First-principles data

crystal & symmetry & case & theory & remark & result & lab value \\
\hline
GaAl$_{4}$Sb$_{5}$ & R3m & - & GGA-PBEsol & - & calculated smallest direct gap 0.629 eV & Al0.8Ga0.2Sb (alloy, F-43m): band gap = 1.49 eV (300 K, cast ingot, p-type 8.6e17 to 2.8e18 cm-3, optical) \\
PtNiSi$_{2}$ & - & (010)-oriented film, about 12 Å thick (on the ordered crystal's own axes), with Ir for the outermost Pt & GGA-PBE & - & mean distance to the nearest neighbour 2.319 Å; height between the outermost atoms 10.44 Å; distance from a replaced site to the nearest atom of the rest of the film 2.320 Å & - \\
rock-salt scandium(III) nitride(001) & - & 8.9 Å film & GGA-PBE & doubtful: it includes the strain energy of another functional's geometry & surface energy 1.14 J/m2 & - \\
InAlPAs & R3m & - & GGA-PBE & - & volume 24.8 Å³/atom & - \\
InSbTeSe$_{2}$ & - & 2D slab & GGA-PBEsol & doubtful & ionization potential 5.56 eV & - \\
ordered Cd0.5Mg0.5Cl2 & C2/m & 2D sheet, 5 layers & PBE+D3(BJ) & doubtful & hole mass (harmonic mean over directions) 1.796 m_e & - \\
TiSi & Cmmm & (100) surface, 5.5 Å film & r2SCAN meta-GGA & - & density of states within about 0.2 eV of the Fermi level 0.804 states/eV per atom & - \\
CoCu & P$\bar{6}$m2 & - & PET-OMat-S (machine-learned potential) & - & volume 11.3 Å³/atom & - \\